1. ordered Sc0.5In0.5N (No. 141), (001)-plane biaxial strain: +0.75%: r2SCAN meta-GGA lattice constant a 4.639 Å, c-axis lattice parameter 9.079 Å, D_calc 6.385 g/cm^3, avg. NN distance rNN 2.245 Å, shortest Sc–X distance (X in the first shell) 2.221 Å, longest Sc bond length in the first coordination shell 2.320 Å
2. BPt3Y (No. 99): GGA-PBEsol heat of formation -0.93 eV per atom
3. Ag2O3 (Fdd2), +1.5% uniaxial strain along [001]: GGA-PBEsol softest optical mode frequency at q = 0 (negative if unstable) 105.2 1/cm
4. Co2GaSc3 (No. 123): GGA-PBEsol electronic DOS in a window of about ±0.2 eV centered on the Fermi energy 0.510 states/eV per atom, maximum local spin moment 0.516 μ_B